Relaxed structures from a DFT study of a single Ag adatom on Al(111) under 1.5% of biaxial compression

They can include metastable forms and reference structures, such as a clean host or a free molecule. Learned potentials proposed many of the starting structures, and made any amorphous part.

A clean slab (Al64), relaxed in r2SCAN+rVV10 with the first 32 atoms held:
64
Lattice="11.1148 0 0 5.5574 9.6257 0 0 0 22.4" pbc="T T F"
Al 1.389 0.802 2
Al 4.168 0.802 2
Al 6.947 0.802 2
Al 9.725 0.802 2
Al 2.779 3.209 2
Al 5.557 3.209 2
Al 8.336 3.209 2
Al 11.115 3.209 2
Al 4.168 5.615 2
Al 6.947 5.615 2
Al 9.725 5.615 2
Al 12.504 5.615 2
Al 5.557 8.021 2
Al 8.336 8.021 2
Al 11.115 8.021 2
Al 13.893 8.021 2
Al 2.779 1.604 4.303
Al 5.557 1.604 4.303
Al 8.336 1.604 4.303
Al 11.115 1.604 4.303
Al 4.168 4.011 4.303
Al 6.947 4.011 4.303
Al 9.725 4.011 4.303
Al 12.504 4.011 4.303
Al 5.557 6.417 4.303
Al 8.336 6.417 4.303
Al 11.115 6.417 4.303
Al 13.893 6.417 4.303
Al 6.947 8.824 4.303
Al 9.725 8.824 4.303
Al 12.504 8.824 4.303
Al 15.283 8.824 4.303
Al 0 0 6.624
Al 2.779 0 6.624
Al 5.557 0 6.624
Al 8.336 0 6.624
Al 1.389 2.406 6.624
Al 4.168 2.406 6.624
Al 6.947 2.406 6.624
Al 9.725 2.406 6.624
Al 2.779 4.813 6.624
Al 5.557 4.813 6.624
Al 8.336 4.813 6.624
Al 11.115 4.813 6.624
Al 4.168 7.219 6.624
Al 6.947 7.219 6.624
Al 9.725 7.219 6.624
Al 12.504 7.219 6.624
Al 1.389 0.802 8.964
Al 4.168 0.802 8.964
Al 6.947 0.802 8.964
Al 9.725 0.802 8.964
Al 2.779 3.209 8.964
Al 5.557 3.209 8.964
Al 8.336 3.209 8.964
Al 11.115 3.209 8.964
Al 4.168 5.615 8.964
Al 6.947 5.615 8.964
Al 9.725 5.615 8.964
Al 12.504 5.615 8.964
Al 5.557 8.021 8.964
Al 8.336 8.021 8.964
Al 11.115 8.021 8.964
Al 13.893 8.021 8.964

A clean slab (Al64), relaxed in PBEsol with the first 32 atoms held:
64
Lattice="11.1839 0 0 5.5919 9.6855 0 0 0 22.5393" pbc="T T F"
Al 1.398 0.807 2.012
Al 4.194 0.807 2.012
Al 6.99 0.807 2.012
Al 9.786 0.807 2.012
Al 2.796 3.229 2.012
Al 5.592 3.229 2.012
Al 8.388 3.229 2.012
Al 11.184 3.229 2.012
Al 4.194 5.65 2.012
Al 6.99 5.65 2.012
Al 9.786 5.65 2.012
Al 12.582 5.65 2.012
Al 5.592 8.071 2.012
Al 8.388 8.071 2.012
Al 11.184 8.071 2.012
Al 13.98 8.071 2.012
Al 2.796 1.614 4.33
Al 5.592 1.614 4.33
Al 8.388 1.614 4.33
Al 11.184 1.614 4.33
Al 4.194 4.036 4.33
Al 6.99 4.036 4.33
Al 9.786 4.036 4.33
Al 12.582 4.036 4.33
Al 5.592 6.457 4.33
Al 8.388 6.457 4.33
Al 11.184 6.457 4.33
Al 13.98 6.457 4.33
Al 6.99 8.879 4.33
Al 9.786 8.879 4.33
Al 12.582 8.879 4.33
Al 15.378 8.879 4.33
Al 0 0 6.654
Al 2.796 0 6.654
Al 5.592 0 6.654
Al 8.388 0 6.654
Al 1.398 2.421 6.654
Al 4.194 2.421 6.654
Al 6.99 2.421 6.654
Al 9.786 2.421 6.654
Al 2.796 4.843 6.654
Al 5.592 4.843 6.654
Al 8.388 4.843 6.654
Al 11.184 4.843 6.654
Al 4.194 7.264 6.654
Al 6.99 7.264 6.654
Al 9.786 7.264 6.654
Al 12.582 7.264 6.654
Al 1.398 0.807 9.008
Al 4.194 0.807 9.008
Al 6.99 0.807 9.008
Al 9.786 0.807 9.008
Al 2.796 3.229 9.008
Al 5.592 3.229 9.008
Al 8.388 3.229 9.008
Al 11.184 3.229 9.008
Al 4.194 5.65 9.008
Al 6.99 5.65 9.008
Al 9.786 5.65 9.008
Al 12.582 5.65 9.008
Al 5.592 8.071 9.008
Al 8.388 8.071 9.008
Al 11.184 8.071 9.008
Al 13.98 8.071 9.008

A clean slab (Al64), relaxed in RPBE with the first 32 atoms held:
64
Lattice="11.3268 0 0 5.6634 9.8093 0 0 0 22.8274" pbc="T T F"
Al 1.416 0.818 2.038
Al 4.248 0.818 2.038
Al 7.079 0.818 2.038
Al 9.911 0.818 2.038
Al 2.832 3.27 2.038
Al 5.663 3.27 2.038
Al 8.495 3.27 2.038
Al 11.327 3.27 2.038
Al 4.248 5.722 2.038
Al 7.079 5.722 2.038
Al 9.911 5.722 2.038
Al 12.743 5.722 2.038
Al 5.663 8.174 2.038
Al 8.495 8.174 2.038
Al 11.327 8.174 2.038
Al 14.159 8.174 2.038
Al 2.832 1.635 4.385
Al 5.663 1.635 4.385
Al 8.495 1.635 4.385
Al 11.327 1.635 4.385
Al 4.248 4.087 4.385
Al 7.079 4.087 4.385
Al 9.911 4.087 4.385
Al 12.743 4.087 4.385
Al 5.663 6.54 4.385
Al 8.495 6.54 4.385
Al 11.327 6.54 4.385
Al 14.159 6.54 4.385
Al 7.079 8.992 4.385
Al 9.911 8.992 4.385
Al 12.743 8.992 4.385
Al 15.574 8.992 4.385
Al 0 0 6.733
Al 2.832 0 6.733
Al 5.663 0 6.733
Al 8.495 0 6.733
Al 1.416 2.452 6.733
Al 4.248 2.452 6.733
Al 7.079 2.452 6.733
Al 9.911 2.452 6.733
Al 2.832 4.905 6.733
Al 5.663 4.905 6.733
Al 8.495 4.905 6.733
Al 11.327 4.905 6.733
Al 4.248 7.357 6.733
Al 7.079 7.357 6.733
Al 9.911 7.357 6.733
Al 12.743 7.357 6.733
Al 1.416 0.818 9.118
Al 4.248 0.818 9.118
Al 7.079 0.818 9.118
Al 9.911 0.818 9.118
Al 2.832 3.27 9.118
Al 5.663 3.27 9.118
Al 8.495 3.27 9.118
Al 11.327 3.27 9.118
Al 4.248 5.722 9.118
Al 7.079 5.722 9.118
Al 9.911 5.722 9.118
Al 12.743 5.722 9.118
Al 5.663 8.174 9.118
Al 8.495 8.174 9.118
Al 11.327 8.174 9.118
Al 14.159 8.174 9.118
